DFT results

[DFT-PBE] tetragonal Sc₂InN₃ (I4/mmm, #139), -2.25% strain applied along the [001] axis (remark: without LO-TO splitting): highest zone-center phonon = 588 cm-1
[DFT-PBEsol] Cu2PbGeS4 (I-4), -1.2% biaxial strain in the (001) plane (remark: without LO-TO splitting): highest zone-center phonon = 346 cm-1
[SevenNet-0+D3(BJ) (machine-learned potential)] cubic perovskite YAlO3 (Pm-3m) (remark: without LO-TO splitting): highest zone-center phonon = 808 cm-1
[DFT-PBEsol] NiAs-type NiBi (P6₃/mmc, #194), +2% strain applied along the [0001] axis (remark: without LO-TO splitting): highest zone-center phonon = 205 cm-1